According to r2SCAN, CaNd3Sc4Te8 [P63mc] has a CIELAB a* − b* of 19.
At the PBEsol level, Mn2LuPbTe8 [P4mm] (wavelength: 633, thickness: 10) shows a CIELAB a* − b* of 9.0.
According to r²SCAN+rVV10, La4Se3S [Pm-3m] has a CIELAB a* − b* of 2.0.
According to r²SCAN+rVV10, Pd2Li4GeTe [P-4m2] has a CIELAB a* − b* of -2.0.
According to r2SCAN, Cd4Cu5Mg [P4/m] has a CIELAB a* − b* of 16.
At the r2SCAN level, D022 TiAl3 [I4/mmm] shows a CIELAB a* − b* of -8.0.
At the PBEsol level, In8GeO8 [Fm-3m] (wavelength: 633, thickness: 10) shows a CIELAB a* − b* of 39.
According to r²SCAN+rVV10, Cu2SrGe2 [I4/mmm] has a CIELAB a* − b* of 3.0.
According to r2SCAN, MgTi2TaN4 [P4/mmm] has a CIELAB a* − b* of -12.
According to r²SCAN+rVV10, Ho3AsSeS [P63mc] has a CIELAB a* − b* of 3.0.
At the r2SCAN level, ScNdTe2 [R-3m] shows a CIELAB a* − b* of 31.
According to r2SCAN, La8Ac3TlPo12 [P-3m1] (wavelength: 633, thickness: 10) has a CIELAB a* − b* of 23.